{"compound": "diindium trisulfide", "space_group": "Fddd", "method": "r2SCAN+rVV10", "frequency of the lowest-lying optical mode [cm⁻¹]": 47, "wavenumber of the highest vibrational mode at the Brillouin zone center with TO–LO splitting [cm⁻¹]": 316}
{"compound": "YCu5Sn intermetallic", "space_group": "Pnma", "method": "r2SCAN", "frequency of the lowest-lying optical mode [cm⁻¹]": 61, "highest Γ-point phonon frequency without LO–TO splitting [cm⁻¹]": 282, "frequency of Y vibrating in phase with its periodic images [cm⁻¹]": 133}
{"compound": "ZrCl4", "space_group": "C2/m", "method": "r2SCAN+rVV10", "frequency of the lowest-lying optical mode [cm⁻¹]": 50, "wavenumber of the highest vibrational mode at the Brillouin zone center with TO–LO splitting [cm⁻¹]": 420}
{"compound": "potassium scandium chloride (K3ScCl6)", "space_group": "P21/c", "method": "r2SCAN+rVV10", "frequency of the lowest-lying optical mode [cm⁻¹]": -21, "wavenumber of the highest vibrational mode at the Brillouin zone center with TO–LO splitting [cm⁻¹]": 366}
{"compound": "montroydite (mercury monoxide)", "method": "r2SCAN+rVV10", "frequency of the lowest-lying optical mode [cm⁻¹]": 37, "wavenumber of the highest vibrational mode at the Brillouin zone center with TO–LO splitting [cm⁻¹]": 664, "total width Δω of the hyperbolic spectral ranges [cm⁻¹]": 273}
{"compound": "K2UGeO6", "space_group": "P42/m", "method": "r2SCAN+rVV10", "frequency of the lowest-lying optical mode [cm⁻¹]": 33, "wavenumber of the highest vibrational mode at the Brillouin zone center with TO–LO splitting [cm⁻¹]": 875, "total width Δω of the hyperbolic spectral ranges [cm⁻¹]": 310, "frequency of the softest polar mode [cm⁻¹]": 33}
{"compound": "Y3Ni2Rh2Pb13", "space_group": "P4232", "method": "r2SCAN", "frequency of the lowest-lying optical mode [cm⁻¹]": 5, "highest Γ-point phonon frequency without LO–TO splitting [cm⁻¹]": 171, "frequency of Y vibrating in phase with its periodic images [cm⁻¹]": 75}
{"compound": "TeO3", "space_group": "R-3c", "method": "r2SCAN+rVV10", "frequency of the lowest-lying optical mode [cm⁻¹]": 227, "wavenumber of the highest vibrational mode at the Brillouin zone center with TO–LO splitting [cm⁻¹]": 878, "total width Δω of the hyperbolic spectral ranges [cm⁻¹]": 214}
{"compound": "TlGe2SbSe6", "space_group": "P1", "method": "r2SCAN+rVV10", "frequency of the lowest-lying optical mode [cm⁻¹]": 23, "wavenumber of the highest vibrational mode at the Brillouin zone center with TO–LO splitting [cm⁻¹]": 309, "frequency of Tl vibrating in phase with its periodic images [cm⁻¹]": 34}
{"compound": "TlTaOI4", "space_group": "C2", "method": "r2SCAN+rVV10", "frequency of the lowest-lying optical mode [cm⁻¹]": 28, "wavenumber of the highest vibrational mode at the Brillouin zone center with TO–LO splitting [cm⁻¹]": 614}
{"compound": "CsK2OI", "space_group": "P4/mmm", "method": "r2SCAN+rVV10", "frequency of the lowest-lying optical mode [cm⁻¹]": 35, "wavenumber of the highest vibrational mode at the Brillouin zone center with TO–LO splitting [cm⁻¹]": 292, "frequency of K vibrating in phase with its periodic images [cm⁻¹]": 104}
{"compound": "ordered W0.5Mo0.5O3", "space_group": "R3", "method": "r2SCAN+rVV10", "frequency of the lowest-lying optical mode [cm⁻¹]": 93, "wavenumber of the highest vibrational mode at the Brillouin zone center with TO–LO splitting [cm⁻¹]": 1039}
{"compound": "cesium copper fluoride (CsCuF4)", "space_group": "I4/mcm", "method": "r2SCAN+rVV10", "frequency of the lowest-lying optical mode [cm⁻¹]": -61, "wavenumber of the highest vibrational mode at the Brillouin zone center with TO–LO splitting [cm⁻¹]": 716}
{"compound": "K3OBr", "space_group": "Pm-3m", "method": "r2SCAN+rVV10", "frequency of the lowest-lying optical mode [cm⁻¹]": 51, "wavenumber of the highest vibrational mode at the Brillouin zone center with TO–LO splitting [cm⁻¹]": 346, "frequency of K vibrating in phase with its periodic images [cm⁻¹]": 123}
{"compound": "rubidium beryllium fluoride (RbBe2F5)", "space_group": "P321", "method": "r2SCAN+rVV10", "frequency of the lowest-lying optical mode [cm⁻¹]": 26, "wavenumber of the highest vibrational mode at the Brillouin zone center with TO–LO splitting [cm⁻¹]": 1045, "total width Δω of the hyperbolic spectral ranges [cm⁻¹]": 339, "frequency of the softest polar mode [cm⁻¹]": 75}
{"compound": "KNaAl2Se4", "space_group": "P4/mcc", "method": "r2SCAN+rVV10", "frequency of the lowest-lying optical mode [cm⁻¹]": 60, "wavenumber of the highest vibrational mode at the Brillouin zone center with TO–LO splitting [cm⁻¹]": 436, "frequency of Na vibrating in phase with its periodic images [cm⁻¹]": 110}